compound, system, functional, remark, result
bare Ru(0001), "surface Ru atom (bonded to 9 Ru, and to Ge of the adsorbate; level with the adsorbate-free surface's top heavy atom; one of 3 alike) beside reacted GeCl4 (split into ClGe (on Ru) and 3 × Cl (on Ru)), coverage 0.99 per nm²", r2SCAN on r2SCAN+rVV10 geometries, other products may be lower, "Bader charge of Ru (ground state) -0.10 e; Bader charge of Ru (with the core hole, counting its charge) -0.39 e; range of the initial-state Ru 3d5/2 shifts over the like atoms (highest less lowest) 0.07 eV"
clean RuAl(110) surface, "surface Ru atom (bonded to 6 Al and 4 Ru, and to Cl of the adsorbate; level with the adsorbate-free surface's top heavy atom; one of 3 alike) beside reacted SiCl4 (split into Cl2Si (on Ru) and 2 × Cl (on Al and Ru)), coverage 1.00 × 10¹⁴ cm⁻²", r2SCAN on r2SCAN+rVV10 geometries, other products may be lower, "Bader charge of Ru (ground state) -1.57 e; Bader charge of Ru (with the core hole, counting its charge) -1.44 e"
an extra Ru atom in phosphosilicate glass with one P to eight Si, "charge -1, mean over cells' lowest sites", DFT (r2SCAN), the glass is a bond-switching model, Bader charge of Ru 0.45 e; net spin moment 1 μB